Formula, Space group, System, Theory, Remark, Result
Cu6 Zn1, "R-3m, rhombohedral", -, PET-MAD-S 1.6 (machine-learned potential), -, lowest zone-center optical phonon frequency (negative if imaginary) 47.82 cm^-1
Fe1 Mn1 Ni1 Pd1, "P4mm, tetragonal", "(110) face, 7.6 Å film", DFT (r2SCAN), -, calculated band-gap energy 0.0 eV
sillimanite (Al2SiO5), -, "P(O) center (next to 1 Si), 1 in 20", DFT (r2SCAN), -, total magnetization of the cell 1 μ_B; max. atomic spin moment m_s 0.383 μ_B
Hf3 In1 N4, "Pm-3m, cubic", "Sc(Hf) center, 1 in 24", DFT (r2SCAN), doubtful, mean density of states in a window of roughly ±0.4 eV centred on E_F 0.331 states/eV per atom
SrCoNiAs2, I-4m2, "(100) surface, 4.0 Å film", DFT-PBE, -, mean density of states in a window of roughly ±0.2 eV centred on E_F 0.635 states/eV per atom; spin polarization near E_F -9.55 %
Al2NP, R3m, "(11-20) surface, 3.4 Å film", DFT-PBEsol, -, IP 5.9 eV
PtSeTe, P3m1, "sheet, 5 layers", PBE+D3(BJ), -, mean density of states in a window of roughly ±0.2 eV centred on E_F 0.313 states/eV per atom
C5 Si4 Sn1, "R3m, rhombohedral", "P(Si) center (site 2 of 4), 1 in 12", DFT-PBE, -, length of lattice vector a 3.191 Å; unit cell dimension c 39.20 Å; average nearest-neighbor distance at the 4-coordinate dopant site 1.866 Å; relative change in volume per atom -0.671 %